Within r²SCAN+rVV10, a neutral N atom on Ge's site in hydrogen-covered germanium (110) surface (1.36 nm² slab cell) is found to have a mean length of the N atom's bonds to the host (in the top atomic layer) of 2.05 Å, a mean length of the N atom's bonds to the host (in the second atomic layer) of 2.09 Å, a mean length of the N atom's bonds to the host (in the third atomic layer) of 2.12 Å, a mean length of the N atom's bonds to the host (in the fourth atomic layer) of 2.12 Å, a mean length of the N atom's bonds to the host (in the sixth atomic layer) of 2.13 Å and a mean length of the N atom's bonds to the host (in the top atomic layer, without that site's H) of 1.92 Å.